Calculated properties

Compound	Space group	System	Functional	Remark	Result
T1-pentamolybdenum trisilicide	-	relaxed using the r2SCAN functional	r2SCAN+SOC + Boltzmann transport with a constant relaxation time	the same calculation in r2SCAN missed its lab check on Hall coefficients for a constant mean free path	295 K ordinary Hall coeff. (low field, B along a, − for electrons, + for holes) -1.30 ×10⁻¹⁰ m³/C; low-field ordinary Hall coefficient RH at 295 K for B ∥ c 2.26 ×10⁻¹⁰ m³/C; direction-averaged ordinary low-field Hall coefficient RH at 295 K (negative for electrons) -0.112 ×10⁻¹⁰ m³/C
HfSn	P2₁3	relaxed using the r2SCAN functional	r2SCAN+SOC + Boltzmann transport with a constant relaxation time	the same calculation in r2SCAN missed its lab check on Hall coefficients for a constant mean free path; the lattice has imaginary phonons at 295 K in one or more functionals	ordinary Hall effect (OHE) coefficient at 295 K (weak field, negative for electrons) 1.45 ×10⁻¹⁰ m³/C
rhombohedral trinickel carbide	-	relaxed using the r2SCAN functional	LAK + Boltzmann transport with a constant relaxation time	the same calculation in r2SCAN missed its lab check on Hall coefficients for a constant mean free path	295 K ordinary Hall coeff. (low field, B along a, − for electrons, + for holes) -0.851 ×10⁻¹⁰ m³/C; low-field ordinary Hall coefficient RH at 295 K for B ∥ c 1.83 ×10⁻¹⁰ m³/C; direction-averaged ordinary low-field Hall coefficient RH at 295 K (negative for electrons) 0.042 ×10⁻¹⁰ m³/C
La₃Ru₈B₆	Fmmm	r2SCAN-optimized geometry with lattice parameters a < b < c	r2SCAN+SOC + Boltzmann transport with a constant mean free path	the same calculation in r2SCAN missed its lab check; a component's sign depends on the scattering that is assumed	295 K ordinary Hall coeff. (low field, B along a, − for electrons, + for holes) -0.815 ×10⁻¹⁰ m³/C; weak-field ordinary Hall coefficient at 295 K with the magnetic field along the b axis 2.04 ×10⁻¹⁰ m³/C; low-field ordinary Hall coefficient RH at 295 K for B ∥ c -0.844 ×10⁻¹⁰ m³/C; direction-averaged ordinary low-field Hall coefficient RH at 295 K (negative for electrons) 0.128 ×10⁻¹⁰ m³/C
Hf₂CuSi₄	Cmcm	r2SCAN-optimized geometry with lattice parameters c < a < b	PBEsol + Boltzmann transport with a constant mean free path	the same calculation in r2SCAN missed its lab check; a component's sign depends on the scattering that is assumed; so anisotropic that a polycrystal's value can lie far from the mean	295 K ordinary Hall coeff. (low field, B along a, − for electrons, + for holes) 10.3 ×10⁻¹⁰ m³/C; weak-field ordinary Hall coefficient at 295 K with the magnetic field along the b axis 0.176 ×10⁻¹⁰ m³/C; low-field ordinary Hall coefficient RH at 295 K for B ∥ c 6.79 ×10⁻¹⁰ m³/C; direction-averaged ordinary low-field Hall coefficient RH at 295 K (negative for electrons) 5.77 ×10⁻¹⁰ m³/C
La2Ni2Zn	Immm	r2SCAN structure, axes a < b < c	PBEsol + Boltzmann transport with a constant mean free path	the same calculation in r2SCAN missed its lab check; a component's sign depends on the scattering that is assumed	295 K ordinary Hall coeff. (low field, B along a, − for electrons, + for holes) -4.14 ×10⁻¹⁰ m³/C; weak-field ordinary Hall coefficient at 295 K with the magnetic field along the b axis 2.91 ×10⁻¹⁰ m³/C; low-field ordinary Hall coefficient RH at 295 K for B ∥ c 1.33 ×10⁻¹⁰ m³/C; direction-averaged ordinary low-field Hall coefficient RH at 295 K (negative for electrons) 0.034 ×10⁻¹⁰ m³/C
PdAsSe	P213	r2SCAN structure	HSE06 + Boltzmann transport with a constant mean free path	the same calculation in r2SCAN missed its lab check; the mean Hall coefficient's sign depends on the scattering that is assumed	ordinary Hall effect (OHE) coefficient at 295 K (weak field, negative for electrons) 3.58 ×10⁻¹⁰ m³/C
Ca₅Ir	Pnma	r2SCAN-optimized geometry with lattice parameters c < a < b	HSE06 + Boltzmann transport with a constant relaxation time	the same calculation in r2SCAN missed its lab check on Hall coefficients for a constant mean free path	295 K ordinary Hall coeff. (low field, B along a, − for electrons, + for holes) -12.1 ×10⁻¹⁰ m³/C; weak-field ordinary Hall coefficient at 295 K with the magnetic field along the b axis -4.08 ×10⁻¹⁰ m³/C; low-field ordinary Hall coefficient RH at 295 K for B ∥ c -8.12 ×10⁻¹⁰ m³/C; direction-averaged ordinary low-field Hall coefficient RH at 295 K (negative for electrons) -8.11 ×10⁻¹⁰ m³/C
BaPdSi	P213	r2SCAN structure	r2SCAN+SOC + Boltzmann transport with a constant relaxation time	the same calculation in r2SCAN missed its lab check on Hall coefficients for a constant mean free path	ordinary Hall effect (OHE) coefficient at 295 K (weak field, negative for electrons) 12.4 ×10⁻¹⁰ m³/C
Li₃Tl	Fm-3m	relaxed using the r2SCAN functional	LAK + Boltzmann transport with a constant relaxation time	the same calculation in r2SCAN missed its lab check on Hall coefficients for a constant mean free path	ordinary Hall effect (OHE) coefficient at 295 K (weak field, negative for electrons) 1.14 ×10⁻¹⁰ m³/C
LaRhIn₅	P4/mmm	relaxed using the r2SCAN functional	r2SCAN+SOC + Boltzmann transport with a constant mean free path	the same calculation in r2SCAN missed its lab check	295 K ordinary Hall coeff. (low field, B along a, − for electrons, + for holes) 2.70 ×10⁻¹⁰ m³/C; low-field ordinary Hall coefficient RH at 295 K for B ∥ c -4.68 ×10⁻¹⁰ m³/C; direction-averaged ordinary low-field Hall coefficient RH at 295 K (negative for electrons) 0.240 ×10⁻¹⁰ m³/C
ScAlGe	Cmcm	r2SCAN cell and atomic positions, with b > c > a	r2SCAN+SOC + Boltzmann transport with a constant relaxation time	the same calculation in r2SCAN missed its lab check on Hall coefficients for a constant mean free path; a component's sign depends on the scattering that is assumed	295 K ordinary Hall coeff. (low field, B along a, − for electrons, + for holes) -0.515 ×10⁻¹⁰ m³/C; weak-field ordinary Hall coefficient at 295 K with the magnetic field along the b axis -3.12 ×10⁻¹⁰ m³/C; low-field ordinary Hall coefficient RH at 295 K for B ∥ c 5.87 ×10⁻¹⁰ m³/C; direction-averaged ordinary low-field Hall coefficient RH at 295 K (negative for electrons) 0.745 ×10⁻¹⁰ m³/C